Q: What does r²SCAN+rVV10 give for substitutional Ag on the Pd site (next to 4 Cu, 4 In and 3 Ni) in PdNiCuIn2 (P3m1, no. 156) (25% Ag)?
A: The electronic DOS in a window of about ±0.4 eV centered on the Fermi energy is 0.447 states/eV per atom.

Q: What does r2SCAN give for YSc7 (Fm-3m, no. 225)?
A: The electronic DOS in a window of about ±0.4 eV centered on the Fermi energy is 1.768 states/eV per atom.